{"compound": "a-SiO2 capped with 2.1 trimethylsiloxy and 2.1 OH groups per nm²", "system": "surface O atom (bonded to H and Si, and to Mo of the adsorbate; donating an H bond to O; 3.0 Å below the adsorbate-free surface's top heavy atom) beside intact adsorbed MoF6, coverage 0.69 per nm²", "method": "HSE06 ΔSCF on r2SCAN+rVV10 geometries", "remark": "its lab check passed, but had no case like this; one small patch, and a learned potential made the glass; the surface is metastable, as it has a lower form; at best metastable, as a reacted form is lower", "O 1s core-level binding energy (CLBE, from the surface's pre-adsorption vacuum level, aligned to one measured peak) [eV]": 538.51, "O 1s core-level shift with respect to the substrate line [eV]": 0.96}
{"compound": "zinc-blende GaAs", "space_group": "F-43m, cubic", "system": "As-site F, net spin 1 μB at charge +1 and 0 μB at charge 0", "method": "r2SCAN", "remark": "one charge is never the lowest (negative U); it has rearranged away from the named sites; this method missed its lab check", "(0/1+) CTL above the VBM [eV]": 0.09, "(0/1+) CTL below the CBM [eV]": 0.87}
{"compound": "adatom-reconstructed clean Si(111)-2×2", "system": "reaction SiH2Br2(g) → SiH2Br* + Br* (dissociative adsorption; SiH2Br goes to the Si rest atom and Br to the Si adatom) at an adatom and the nearest rest atom (bare Si and bare Si), 1.54 nm² cell", "method": "r2SCAN+rVV10", "d(Si-Si) of the new bond, product [Å]": 2.35, "Br-Si bond length of the newly formed bond in the product [Å]": 2.24}
{"compound": "reaction Rh(MeCp)(chd)(g) + 11/2 O3(g) → Rh(s) + C6H6(g) + 6 CO2(g) + 9/2 H2O(g)", "system": "chd: 1,3-cyclohexadiene", "method": "rev-vdW-DF2", "remark": "this method missed its lab check, putting depositions too far uphill", "E_elec(products) − E_elec(reactants) [eV]": -42.05, "reaction free energy ΔG(T = 200 °C, p_i = 1 bar for each gas) [eV]": -45.20, "reaction free energy ΔG(T = 300 °C, p_i = 1 bar for each gas) [eV]": -45.90, "reaction free energy ΔG(T = 400 °C, p_i = 1 bar for each gas) [eV]": -46.59}
{"compound": "amorphous HfOF2", "system": "reaction HfI* + F* + SiI4(g) → HfI2* + SiFI3(g) at a top Hf atom (originally bonded to 6 F), 1.39 nm² cell", "method": "RPBE//r2SCAN+rVV10", "remark": "not checked against measurements; a state may be metastable; one site of one small amorphous model", "reaction energy of the ligand uptake step [eV]": 0.60}
{"compound": "CpRu(CO)2Et + GeH4 → CpRu(CO)2H + GeH3CH2CH3 exchange in the gas phase", "method": "PW6B95-D3(BJ)//ωB97X-D3(BJ)", "remark": "not checked against measurements; part of the path wasn't followed, so the barrier may be higher", "activation enthalpy ΔH‡ at 298 K for the singlet pathway from isolated reactants [kJ mol⁻¹]": 185.2}
{"compound": "reaction CH* → C* + H* on Al/Cu-terminated η2-CuAl(001) (axes b < c < a)", "method": "optB88-vdW//rev-vdW-DF2", "remark": "not checked against measurements", "reaction energy at infinite separation of the adsorbed species [eV]": 0.73}
{"compound": "clean surface of Al2O3 in the amorphous phase", "system": "surface Al atom (bonded to 3 O, and to N of the adsorbate; 0.2 Å below the adsorbate-free surface's top heavy atom) beside intact adsorbed aniline, coverage 0.90 per nm²", "method": "PBEsol ΔSCF on r2SCAN+rVV10 geometries", "remark": "one small patch, and a learned potential made the glass; its calibration, in a metal, may not carry over", "Al 2p3/2 core-level binding energy (CLBE, from the surface's pre-adsorption vacuum level, aligned to one measured peak) [eV]": 79.18}